With DFT (r2SCAN), we obtain for AgSTl in P-6m2 a mean atomic volume of 24.4 A^3/atom.

With hybrid DFT (HSE06), we obtain for Ti2MoNi in Cmmm a density of states within about 0.4 eV of the Fermi energy of 0.612 states/eV per atom.